A substitutional Ir impurity at the Pt site in tetragonal Ni1 Pt1 Rh2 in P4/mmm (on 1 of 8 sublattice sites) was studied in PBEsol, where its lattice parameter a equals 3.743 Å, its c equals 3.775 Å, its average nearest-neighbor distance at the 12-coordinate dopant site equals 2.634 Å and its relative change in volume per atom equals -0.204 %.